Computed values

DFT-r2SCAN predicts that La2MgRh4Ga3 (space group P-4m2, tetragonal) has a plasma frequency of 3.36 eV, a root-mean-square Fermi velocity of 4.39 ×10⁵ m/s, a resistivity–mean free path product (ρλ) of 20.0 ×10⁻¹⁶ Ω m², a minimum plasma energy ħω_p of 3.00 eV, a maximum plasma frequency of 3.53 eV and a resistivity × MFP along the best axis of 17.9 ×10⁻¹⁶ Ω m².
DFT-r2SCAN predicts that HfSnSb (space group P4/nmm, tetragonal) has a plasma frequency of 4.66 eV, a root-mean-square Fermi velocity of 7.19 ×10⁵ m/s, a resistivity–mean free path product (ρλ) of 17.7 ×10⁻¹⁶ Ω m², a minimum plasma energy ħω_p of 2.60 eV, a maximum plasma frequency of 5.41 eV and a resistivity × MFP along the best axis of 13.3 ×10⁻¹⁶ Ω m².
DFT-r2SCAN gives K4NaHg3F12 (space group Im-3m) a plasma frequency of 1.28 eV, a root-mean-square Fermi velocity of 2.11 ×10⁵ m/s, a resistivity–mean free path product (ρλ) of 67.8 ×10⁻¹⁶ Ω m² and a spin polarisation of the current of -97 %.
DFT-r2SCAN gives ScMgTi2N (space group P4/mmm, tetragonal) a plasma frequency of 2.44 eV, a root-mean-square Fermi velocity of 3.02 ×10⁵ m/s, a resistivity–mean free path product (ρλ) of 26.8 ×10⁻¹⁶ Ω m², a minimum plasma energy ħω_p of 2.33 eV, a maximum plasma frequency of 2.65 eV and a resistivity × MFP along the best axis of 24.2 ×10⁻¹⁶ Ω m².
DFT-r2SCAN predicts that Mg4AgAl (space group I422) has a plasma frequency of 6.24 eV, a root-mean-square Fermi velocity of 8.85 ×10⁵ m/s, a resistivity–mean free path product (ρλ) of 11.9 ×10⁻¹⁶ Ω m², a minimum plasma energy ħω_p of 5.86 eV, a maximum plasma frequency of 6.42 eV and a resistivity × MFP along the best axis of 11.1 ×10⁻¹⁶ Ω m².
DFT-r2SCAN gives NdRuSi2 (space group P21/m) a plasma frequency of 3.66 eV, a root-mean-square Fermi velocity of 4.79 ×10⁵ m/s, a resistivity–mean free path product (ρλ) of 20.4 ×10⁻¹⁶ Ω m², a minimum plasma energy ħω_p of 2.97 eV, a maximum plasma frequency of 4.03 eV and a resistivity × MFP along the best axis of 16.6 ×10⁻¹⁶ Ω m².
DFT-r2SCAN gives CuAl3 (space group P42/n) a plasma frequency of 5.91 eV, a root-mean-square Fermi velocity of 8.23 ×10⁵ m/s, a resistivity–mean free path product (ρλ) of 12.6 ×10⁻¹⁶ Ω m², a minimum plasma energy ħω_p of 5.33 eV, a maximum plasma frequency of 6.18 eV and a resistivity × MFP along the best axis of 11.7 ×10⁻¹⁶ Ω m².
DFT-r2SCAN predicts that Ca2Ni2Ga3 (space group C2/m, monoclinic) has a plasma frequency of 3.99 eV, a root-mean-square Fermi velocity of 5.42 ×10⁵ m/s, a resistivity–mean free path product (ρλ) of 18.1 ×10⁻¹⁶ Ω m², a minimum plasma energy ħω_p of 3.19 eV, a maximum plasma frequency of 4.63 eV and a resistivity × MFP along the best axis of 15.2 ×10⁻¹⁶ Ω m².